Simulation summary

formula, symmetry, case, functional, remark, result, expt.
CsCl-type MnPd, -, "(110) in-plane biaxial strain of +2%, no out-of-plane cell relaxation", HISS, not the ground state, total magnetic moment per atom 2.45 μB/atom, -
CoFe2, "P-3m1, no. 164", -, HSE12, -, frequency of the lowest Γ-point optical mode (negative values denote imaginary frequencies) 177.5 1/cm, -
SnSiO4, Cmmm, -, rMS-RPBEl, -, formation energy per atom -1.85 eV atom⁻¹, -
LiZnSb, F-43m, -, rSCAN, without LO-TO splitting, highest-frequency Γ mode without LO–TO splitting 290 1/cm, -
AgBrO2Sr2, "R-3m, no. 166", -, PBEsol, -, static dielectric constant 7.7, -
Ni2Ti3Zn3, "P-62m, no. 189", -, PBEsol, -, bulk modulus B_0 139 GPa, -
Ag3Cu3O2, "P1, no. 1", -, HSE06, -, average volume per atom 13.3 Å³ per atom, -
Ru4V3Zr, "Im-3m, no. 229", -, SevenNet-0 (machine-learned potential), -, G_H 36.68 GPa; Hill Young's modulus E_H 103.9 GPa; maximum phonon frequency at Γ (simulation cell) 216.2 1/cm; enthalpy of mixing ΔH_mix from the Pm-3m end members VRu and ZrRu 87.66 meV atom⁻¹; ν_VRH 0.417; longitudinal sound velocity v_l (polycrystalline) 5.310 km s⁻¹, -
GeIr, "P63/mmc, no. 194", lattice fixed to that of IrSn, MS1, -, calculated band gap E_g 0.00 eV, "unstrained GeIr (phase not stated): band gap 0 eV (a metal, no gap)"
IrSi2, "Cmce, no. 64", -, rVV10, -, formation energy per atom -0.37 eV atom⁻¹, -
Ag3Bi6NiPt2, "R-3, no. 148", -, WC, -, calculated band gap E_g 0.00 eV, -
NO4Rb2Tl, "Imm2, no. 44", -, r2SCAN+D3(BJ)-ATM, doubtful, directional harmonic mean hole mass ⟨1/m_h*⟩⁻¹ 2.183 mₑ, -